Q: What does r2SCAN+rVV10 give for In1 Li1 Se1 Te1 (I2₁2₁2₁, no. 24)?
A: The EFG tensor eigenvalue Vzz for Li is -0.075 ×10²¹ V/m², the Li quadrupolar asymmetry parameter ηQ is 0.06, the unsigned quadrupole coupling constant (QCC) of Li is 0.073 MHz, the position of the highest-frequency peak in the lithium NQR spectrum is 0.036 MHz, the EFG tensor eigenvalue Vzz for In is -2.00 ×10²¹ V/m² and the In quadrupolar asymmetry parameter ηQ is 0.29.

Task: estimate the r2SCAN shifted to the HSE06 gap result for the calcium copper platinum oxide Ca₇CuPt₂O₁₂ (C2, no. 5).
Answer: long-wavelength index of refraction 2.03, high-frequency dielectric constant ε∞ 4.13, real part of the complex refractive index at 589 nm 2.08, zero-frequency electronic birefringence Δn(0) 0.075, Δn at 589 nm 0.088 and Vd 27

Task: estimate the r2SCAN shifted to the HSE06 gap result for ordered Rb₁.₅K₀.₅MoO₄ (P3̄m1, no. 164).
Answer: direct optical absorption onset E_onset at 1 μm⁻¹ 6.21 eV, computed absorption onset relative to the band gap 0.07 eV, direct optical absorption onset E_onset at 10 μm⁻¹ 6.25 eV, α at 589 nm (direct transitions only) 0.00 per μm and ideal solar cell efficiency η (thickness L = 0.5 μm, direct absorption) 0.0 %

Task: estimate the r2SCAN+rVV10 result for C₅H₇BrO₂Pd (P1̄, no. 2).
Answer: average Bader charge of Pd 0.41 e, average Bader charge of H 0.09 e, average Bader charge of C 0.35 e, average Bader charge of O -1.19 e and average Bader charge of Br -0.43 e

Q: What does r2SCAN+rVV10 give for As1 S3 Sr1 (P2₁/c, no. 14)?
A: The mean Sr Bader volume is 19.1 Å³, the mean As Bader volume is 15.0 Å³ and the mean S Bader volume is 30.2 Å³.

Task: estimate the HSE06 result for the thallium magnesium manganese chloride Tl₃Mg₂MnCl₉ (P3̄m1, no. 164).
Answer: largest absolute integrated magnetization in any Mn atomic sphere 4.47 Bohr magnetons

Task: estimate the r2SCAN result for Sr₆In₅ intermetallic (Immm, no. 71).
Answer: atomic volume 36 Å3/atom

Q: What does r2SCAN give for FeCo₇ intermetallic (R3̄m, no. 166)?
A: The net magnetic moment μ is 2.0 Bohr magnetons per atom.